Calculated properties

Crystal & Space group & System & Method & Remark & Result \\
\hline
Nb$_{3}$Mo$_{4}$ & No. 12 & (001) facet, 14.2 Å film & LDA & doubtful: it includes the strain energy of another functional's geometry & surface energy 3.45 J/m² \\
SbVS$_{4}$ & No. 10 & sheet, 2 layers & LDA & doubtful & density of states within about 0.2 eV of the Fermi level 0.306 states/eV per atom \\